Computed values

## a regular Si-N bond near the interface of Si3N4 on Si(001), 1.7 Å into the amorphous Si3N4 from interface 2, total charge 0, reaction: among the atoms of Si-N + H2, a step that breaks H-H and forms Si-H and N-H
r²SCAN results
remark: one path at one site in one model; a more direct path may be much lower; not checked against measurements
relative energy of the transition state (zero: separated neutral site and H<sub>2</sub> gas molecule): 3.22 eV